DFT (PBEsol) predicts that Tl₃Bi₃Te₅Se (No. 8) has a shear modulus (Hill average) of 15.42 GPa, a Young's modulus (Hill average) of 40.16 GPa, a Poisson's ratio (Hill average) of 0.302, a longitudinal speed of sound in a polycrystal of 2.591 km/s and a transverse speed of sound in a polycrystal of 1.379 km/s.
MACE-MPA-0 (machine-learned potential) predicts that the zinc tantalum oxide Zn₂Ta₃O₈ (No. 12) has a shear modulus (Hill average) of 27.23 GPa, a Young's modulus (Hill average) of 75.34 GPa, a Poisson's ratio (Hill average) of 0.383, a longitudinal speed of sound in a polycrystal of 4.189 km/s, a transverse speed of sound in a polycrystal of 1.822 km/s and an elastic Debye temperature of 264.1 K.
PET-OMat-S (machine-learned potential) gives Ba4Pd4Li3AgZn4 (R3m) a shear modulus (Hill average) of 12.95 GPa, a Young's modulus (Hill average) of 34.63 GPa, an elastic constant C11 of 67.21 GPa, an elastic constant C12 of 36.13 GPa, an elastic constant C13 of 18.91 GPa and an elastic constant C33 of 47.97 GPa.
DFT (PBEsol) gives AgAuZnSiTe₄ (No. 82) a shear modulus (Hill average) of 17.22 GPa, a Young's modulus (Hill average) of 46.65 GPa, an elastic constant C11 of 66.83 GPa, an elastic constant C12 of 44.02 GPa, an elastic constant C13 of 47.37 GPa and an elastic constant C33 of 69.98 GPa.
PET-OMat-S (machine-learned potential) predicts that BaTiO3 (Pm-3m) (at 12 GPa) has a shear modulus (Hill average) of 125.2 GPa, a Young's modulus (Hill average) of 313.6 GPa, an elastic constant C11 of 366.1 GPa, an elastic constant C12 of 132.8 GPa, an elastic constant C44 of 131.3 GPa and a Poisson's ratio (Hill average) of 0.252. Experimentally, BaTiO3 (P4mm) at ambient pressure has a shear modulus of 38 GPa (ceramic, 298 K, about 99% dense, ultrasonic). Experimentally, BaTiO3 (cubic, Pm-3m) at ambient pressure has a Young's modulus of 120 GPa (ceramic, above Tc), a C11 of 214 GPa, a C12 of 140 GPa and a C44 of 108 GPa (single crystal, paraelectric phase). Experimentally, BaTiO3 (tetragonal, P4mm) at ambient pressure has a Poisson's ratio of 0.332 (polycrystal, 293 K).
r2SCAN meta-GGA predicts that Cs₂UO₂Br₄ (No. 12) has a shear modulus (Hill average) of 4.93 GPa, a Young's modulus (Hill average) of 13.10 GPa, a Poisson's ratio (Hill average) of 0.328, a longitudinal speed of sound in a polycrystal of 2.028 km/s and a transverse speed of sound in a polycrystal of 1.025 km/s.
MACE-MPA-0 (machine-learned potential) gives Zr4CrS4 (I4/m) a shear modulus (Hill average) of 35.13 GPa, a Young's modulus (Hill average) of 94.27 GPa, an elastic constant C11 of 124.3 GPa, an elastic constant C12 of 84.91 GPa, an elastic constant C13 of 74.13 GPa and an elastic constant C33 of 187.1 GPa.
PET-OMat-S (machine-learned potential) gives intermetallic HfAgZn₂ (No. 225) a shear modulus (Hill average) of 38.00 GPa, a Young's modulus (Hill average) of 101.8 GPa, an elastic constant C11 of 134.9 GPa, an elastic constant C12 of 90.59 GPa, an elastic constant C44 of 54.51 GPa and a Poisson's ratio (Hill average) of 0.339.
Stillinger-Weber (force field) predicts that HgZn₃STe₃ (No. 160) has a shear modulus (Hill average) of 22.13 GPa, a Young's modulus (Hill average) of 59.48 GPa, an elastic constant C11 of 96.07 GPa, an elastic constant C12 of 51.06 GPa, an elastic constant C13 of 44.95 GPa and an elastic constant C33 of 97.47 GPa.
GFN1-xTB (tight binding) gives InAl₃BP₅ (No. 160) a shear modulus (Hill average) of 32.04 GPa, a Young's modulus (Hill average) of 84.82 GPa, an elastic constant C11 of 118.1 GPa, an elastic constant C12 of 63.49 GPa, an elastic constant C13 of 49.79 GPa and an elastic constant C33 of 162.1 GPa.
PET-OMat-S (machine-learned potential) predicts that intermetallic La₄CoPdSn₈ (No. 8) has a shear modulus (Hill average) of 31.49 GPa, a Young's modulus (Hill average) of 80.67 GPa, a Poisson's ratio (Hill average) of 0.281, a longitudinal speed of sound in a polycrystal of 3.745 km/s, a transverse speed of sound in a polycrystal of 2.068 km/s and an elastic Debye temperature of 228.9 K.
rVV10 predicts that C₂₄H₁₄N₂O₂Se₂ (No. 14) has a shear modulus (Hill average) of 4.40 GPa, a Young's modulus (Hill average) of 12.01 GPa and a Poisson's ratio (Hill average) of 0.366.
SevenNet-0 (machine-learned potential) gives intermetallic TaRuCu₄ (No. 216) a shear modulus (Hill average) of 27.08 GPa, a Young's modulus (Hill average) of 77.26 GPa, an elastic constant C11 of 223.6 GPa, an elastic constant C12 of 151.4 GPa, an elastic constant C44 of 22.32 GPa and a Poisson's ratio (Hill average) of 0.427.
MACE-MPA-0 (machine-learned potential) gives Ca₄P₂BrCl (No. 82) a shear modulus (Hill average) of 8.56 GPa, a Young's modulus (Hill average) of 22.89 GPa, an elastic constant C11 of 29.75 GPa, an elastic constant C12 of 19.39 GPa, an elastic constant C13 of 18.99 GPa and an elastic constant C33 of 37.13 GPa.
PET-OMat-S (machine-learned potential) gives the barium gold phosphide BaAuP (No. 119) a shear modulus (Hill average) of 25.19 GPa, a Young's modulus (Hill average) of 64.96 GPa, an elastic constant C11 of 80.54 GPa, an elastic constant C12 of 40.76 GPa, an elastic constant C13 of 27.70 GPa and an elastic constant C33 of 110.5 GPa.
MACE-MPA-0+D3(BJ) (machine-learned potential) gives Sn₃S₂Se₄ (No. 156) a shear modulus (Hill average) of 18.31 GPa, a Young's modulus (Hill average) of 45.89 GPa, an energy relative to the P-3m1 order with 33% unlike pairs of -0.266 meV/atom and a Poisson's ratio (Hill average) of 0.253.
MACE-MPA-0 (machine-learned potential) gives the copper indium tin telluride CuInSnTe₄ (No. 74) a shear modulus (Hill average) of 13.56 GPa, a Young's modulus (Hill average) of 36.92 GPa, a Poisson's ratio (Hill average) of 0.361, a longitudinal speed of sound in a polycrystal of 3.180 km/s, a transverse speed of sound in a polycrystal of 1.481 km/s and an elastic Debye temperature of 158.1 K.
PET-OMat-S (machine-learned potential) gives the barium cobalt gold nitride Ba₂CoAuN₂ (No. 47) a shear modulus (Hill average) of 32.41 GPa, a Young's modulus (Hill average) of 85.69 GPa, a highest zone-centre vibration of the computed cell of 699.8 cm⁻¹, a Poisson's ratio (Hill average) of 0.322, a longitudinal speed of sound in a polycrystal of 4.058 km/s and a transverse speed of sound in a polycrystal of 2.079 km/s.
MACE-MPA-0 (machine-learned potential) gives Al₄SbSe₃ (No. 139) a shear modulus (Hill average) of 33.57 GPa, a Young's modulus (Hill average) of 84.99 GPa, an elastic constant C11 of 128.9 GPa, an elastic constant C12 of 25.99 GPa, an elastic constant C13 of 25.10 GPa and an elastic constant C33 of 133.9 GPa.
r2SCAN meta-GGA predicts that the titanium iron nitride Ti₂FeN (No. 194) (remark: doubtful) has a shear modulus (Hill average) of 68.59 GPa, a Young's modulus (Hill average) of 176.3 GPa, an elastic constant C11 of 286.6 GPa, an elastic constant C12 of 143.1 GPa, an elastic constant C13 of 49.91 GPa and an elastic constant C33 of 212.9 GPa.
MACE-MPA-0 (machine-learned potential) gives the zirconium bismuth antimonide ZrBi₂Sb (No. 36) a shear modulus (Hill average) of 27.75 GPa, a Young's modulus (Hill average) of 73.61 GPa, a Poisson's ratio (Hill average) of 0.326, a longitudinal speed of sound in a polycrystal of 3.327 km/s, a transverse speed of sound in a polycrystal of 1.689 km/s and an elastic Debye temperature of 188.0 K.
SevenNet-l3i5 (machine-learned potential) predicts that ordered Cs₁.₅Rb₀.₅Se (No. 115) has a shear modulus (Hill average) of 4.83 GPa, a Young's modulus (Hill average) of 12.80 GPa, an elastic constant C11 of 18.31 GPa, an elastic constant C12 of 11.27 GPa, an elastic constant C13 of 6.96 GPa and an elastic constant C33 of 22.67 GPa.
DFT (PBEsol) predicts that Cs₂LiSbCl₆ (No. 225) has a shear modulus (Hill average) of 12.39 GPa, a Young's modulus (Hill average) of 31.62 GPa, an elastic constant C11 of 39.42 GPa, an elastic constant C12 of 15.49 GPa and an elastic constant C44 of 12.69 GPa.
PET-OMat-S (machine-learned potential) gives intermetallic Mg₃La₃IrPd₂ (No. 189) a shear modulus (Hill average) of 21.14 GPa, a Young's modulus (Hill average) of 57.01 GPa, an elastic constant C11 of 83.56 GPa, an elastic constant C12 of 46.75 GPa, an elastic constant C13 of 54.71 GPa and an elastic constant C33 of 86.07 GPa.